rSCAN predicts that Ni2Au (No. 164) has a calculated VBM–CBM gap of 0.00 eV.
r2SCAN+D3(BJ) gives C17H22B10 (No. 2) (P = 1.5 GPa) (remark: without LO-TO splitting) a top zone-centre optical mode of 3244 cm⁻¹.